rev-vdW-DF2//r2SCAN+rVV10 predicts that the reaction MoCl5 → MoCl4* + Cl* (dissociative adsorption) on bare Si(100), with buckled dimers (p(2×2)) (1.18 nm² cell) (remark: not checked against measurements; an electron probably moves on adsorption; the surface has already gained unpaired spins) has an adsorption energy before reaction (negative if bound) of -3.51 eV.
r2SCAN+rVV10 gives the etch step (*O)SiF3 + HCl(g) → *OH + SiClF3(g) (HCl breaking the last Si-O back bond) on α-cristobalite SiO₂ cut along the (101) plane and hydroxylated to 4.9 Q³ Si–OH groups per nm² (1.63 nm² cell) (remark: not checked against measurements) an adsorption energy before reaction (negative if bound) of -0.43 eV, a reaction energy (from the separated reactants to the separated products) of 0.52 eV, a reaction energy (from the separated reactants to the adsorbed products, before desorption) of 0.16 eV and a desorption energy of the gaseous product of 0.36 eV.